amorphous InGaZnO4 (cooled at 270 K/ps), In atom (bonded to 6 O; 3.24 Å from the defect) at an O vacancy (charge +2; the missing O was bonded to 3 In; nearest metals In at 2.3 Å, In at 2.5 Å, In at 2.7 Å, In at 3.2 Å and Ga at 3.5 Å); DFT-r2SCAN (remark: not checked against measurements; a learned potential made the glass; without the cell's charged background, about 0.2 eV higher per unit of positive charge; with the core hole its sign may differ); initial-state In 1s binding-energy shift (relative to its element's mean in the defect-free film): -0.50 eV; initial-state In 1s binding-energy shift (relative to the same atom without the defect): -0.45 eV
amorphous In-Ga-Zn oxide (In:Ga:Zn = 10:1:1), In atom (with a share of the trapped electrons; neighbours O at 2.08, 2.11 and 2.17 Å; nearest metal In at 2.69 Å; 2.64 Å from the defect) at an O vacancy holding one H (charge -1; as H on metal; the missing O was bonded to 3 In; nearest metals In at 2.1 Å, In at 2.2 Å, In at 2.3 Å, In at 2.6 Å and In at 3.6 Å); DFT-r2SCAN (remark: not checked against measurements; a learned potential made the glass; it may ionize in a larger cell; metals trap two of the electrons, and in HSE06 such forms are almost never as stable as charge +1; without the cell's charged background, about 0.2 eV higher per unit of positive charge; with the core hole its sign may differ); initial-state In 1s binding-energy shift (relative to its element's mean in the defect-free film): 0.33 eV; initial-state In 1s binding-energy shift (relative to the same atom without the defect): 0.16 eV
amorphous In-Ga-O with In:Ga = 1:1, In atom (bonded to 6 O; 3.28 Å from the defect) at interstitial H (charge -1; as a hydroxyl; nearest metals In at 2.4 Å, Ga at 2.5 Å, In at 2.5 Å, In at 2.7 Å and Ga at 3.0 Å); DFT-r2SCAN (remark: not checked against measurements; a learned potential made the glass; metals trap two of the electrons, and in HSE06 such forms are almost never as stable as charge +1; includes a lasting rearrangement of the glass; without the cell's charged background, about 0.2 eV higher per unit of positive charge; with the core hole its sign may differ); initial-state In 1s binding-energy shift (relative to its element's mean in the defect-free film): -0.30 eV; initial-state In 1s binding-energy shift (relative to the same atom without the defect): -0.25 eV
amorphous mixed oxide of indium, gallium and zinc in the atomic proportions 3:1:1, In atom (bonded to 5 O; to 6 O without the defect; 1.69 Å from the defect) at an O vacancy (charge 0; the missing O was bonded to 2 In and 1 Zn; nearest metals In at 1.7 Å, Zn at 1.8 Å, In at 1.9 Å, In at 3.3 Å and Zn at 3.3 Å); DFT-r2SCAN (remark: not checked against measurements; a learned potential made the glass; it may ionize in a larger cell; includes a lasting rearrangement of the glass; with the core hole its sign may differ); initial-state In 1s binding-energy shift (relative to its element's mean in the defect-free film): -0.10 eV; initial-state In 1s binding-energy shift (relative to the same atom without the defect): 0.43 eV